DFT results

InAl2PSb2 in P3m1, #156
functional: PET-MAD-S 1.6 (machine-learned potential)
formation enthalpy: -0.3 eV/atom